An O atom (bonded to 2 Ga and 2 Zn; 3.44 Å from the defect) at an O vacancy holding one H (charge -1; as H on metal; the missing O was bonded to 2 In and 1 Ga; nearest metals Ga at 1.5 Å, In at 1.8 Å, In at 2.3 Å, Zn at 3.1 Å and Zn at 3.2 Å) in amorphous phase of InGaZnO4 (3 K/ps quench) was studied in HSE06 on r²SCAN geometries (remark: such values missed their lab check; a learned potential made the glass; it may ionize in a larger cell; metals trap two of the electrons, and in HSE06 such forms are almost never as stable as charge +1), where its ¹⁷O quadrupole coupling C_Q (eQV_zz/h) equals 3.51 MHz.